NiCo2Ir (space group P-6m2) by r2SCAN => ΔHf 0.04 eV atom⁻¹
In2AlF6 (space group C2/m) by PBEsol => ΔHf -2.67 eV atom⁻¹